DFT results

crystal	symmetry	case	theory	frequency of the lowest Γ-point optical mode (negative values denote imaginary frequencies) [cm-1]
alpha-Ti	P63/mmc	-1% uniaxial strain along [11-20]	DFT-HSE06	65.81